## Ca2O(SO4) (C2/m), (001) surface, ending in O over OS
r²SCAN results
isotropic part of the surface stress tensor (positive for tension): 0.6 N/m

## Al2As3Ga (Cc, no. 9), Mg_Ga, growth conditions most conducive to defect formation
r2SCAN with HSE06 band edges results
formation energy in the 0 charge state with the Fermi level at the valence band maximum: 1.28 eV
formation energy in the -1 charge state with the Fermi level at the valence band maximum: 1.33 eV